Calculations on tetrakis(dimethylamido)zirconium adsorbed on a full inhibitor layer of acetic acid (bound by AcOH + OH* → C2H3O2* + H2O; 3.4 per nm²), less one molecule per cell, on amorphous SiO₂ with 4.1 OH/nm² (1.45 nm² of surface per supercell) with transition-state theory on optB88-vdW//r²SCAN+rVV10 (remark: not checked against measurements; one patch of a glass that a learned potential made; the slab has a lower form; with estimated vibrations) yield a log10 of the rate constant of molecular desorption in s⁻¹ (150 °C) of 9.3 and a log10 of the rate constant of molecular desorption in s⁻¹ (250 °C) of 11.8.

Calculations on H2O adsorbed on a full inhibitor layer of acetylacetone (enol) (bound by Hacac + NH2* → C5H7O2* + NH3; 3.4 per nm²) on amorphous Si₃N₄ with surface densities of 4.3 NH₂ and 4.3 NH per nm² (1.16 nm² of surface per supercell) with transition-state theory on rev-vdW-DF2//r²SCAN+rVV10 (remark: r2SCAN+rVV10 missed its lab check on layers' densities and losses; one patch of a glass that a learned potential made; the slab has a lower form) yield a log10 of the rate constant of molecular desorption in s⁻¹ (150 °C) of 12.5.

Calculations on tetrakis(tert-butoxo)hafnium adsorbed on a full inhibitor layer of ethanol (bound by EtOH → C2H5O* + ½ H2; 5.7 per nm²) on bare Ru(0001) (1.57 nm² cell) with transition-state theory on optB88-vdW//r²SCAN+rVV10 (remark: not checked against measurements; with estimated vibrations) yield a log10 of the rate constant of molecular desorption in s⁻¹ (150 °C) of 8.5, a log10 of the rate constant of molecular desorption in s⁻¹ (250 °C) of 10.9 and a log10 of the rate constant of molecular desorption in s⁻¹ (350 °C) of 12.5.

With transition-state theory on optB88-vdW//r²SCAN+rVV10, we obtain for Mo(CO)6 adsorbed on a full inhibitor layer of 1-hexyne (bound by BuCCH → C6H9* + ½ H2; 5.4 per nm²) on W(110) (clean surface) (1.48 nm² of surface per supercell) (remark: not checked against measurements; with estimated vibrations) a log10 of the rate constant of molecular desorption in s⁻¹ (150 °C) of 10.7, a log10 of the rate constant of molecular desorption in s⁻¹ (250 °C) of 11.8 and a log10 of the rate constant of molecular desorption in s⁻¹ (350 °C) of 12.5.